Computed values

DFT (r2SCAN) predicts that rhombohedral Ga2Zr5C3 [No. 166] has a G of 105 GPa and a Young's modulus E of 253 GPa.